{"compound": "alpha-cristobalite SiO2 (101) surface carrying 4.9 × 10¹⁴ single silanols/cm²", "system": "band of the Ru-C stretch of CH bonded to two C and Ru (one mode per cell) at the reacting site after the step O-H* + RuCp2 → O-Ru(C5H5)* + CpH, 1.6 nm² supercell", "method": "GGA-PBEsol", "remark": "such values missed their lab check in r2SCAN+rVV10; the product may have lower forms; less sure, as it couples to atoms that were held", "ω_harm [cm⁻¹]": 463}
{"compound": "diamond cubic Si", "space_group": "Fd-3m", "system": "B on Si's site next to Ge on Si's site, charge -1, C3v symmetry, local vibrational mode: the 2nd highest of 2", "method": "HSE06 at r2SCAN's lattice", "harmonic mode frequency ω (64-site supercell, Brillouin zone sampled at one point) [cm⁻¹]": 555}